{"compound": "rutile TiO2", "system": "Tc dopant on a Ti site, charge -2, spin 3/2, about Cs symmetry, nucleus: Ti with 6 O at 1.87 to 2.02 Å, 3.56 Å from the atom with the most spin", "method": "PBEsol on HSE06 geometries", "remark": "hardly checked against measurements for such a metal; this charge is never the stable one; much of the isotropic part may be the PAW potential's error; the orbital term is left out, and may be large", "isotropic hyperfine parameter a for ⁴⁷Ti [MHz]": 1.44}
{"compound": "tetragonal SrTiO3", "space_group": "I4/mcm", "system": "Au on Ti's site, charge -2, spin 1/2, about C1 symmetry, nucleus: Ti with 6 O at 1.84 to 2.07 Å, 3.87 Å from the atom with the most spin", "method": "DD-PBE0 on HSE06 geometries", "remark": "hardly checked against measurements for such a metal; this charge is never the stable one; some of the distortion may be the host's own", "isotropic hyperfine parameter a for ⁴⁷Ti [MHz]": -5.87, "dipolar hyperfine constant T for ⁴⁷Ti (A∥ = a_iso + 2T) [MHz]": -1.28}